Computed values

Calculations on SnB2TiS6 [R-3] with DFT-PBEsol (remark: doubtful: the gap is so narrow that the bands may be crossed or inverted) yield a calculated Eg of 0.1 eV.